crystal, symmetry, method, V/N [Å³/atom]
V12MoW, P-1, PET-OMat-S (machine-learned potential), 14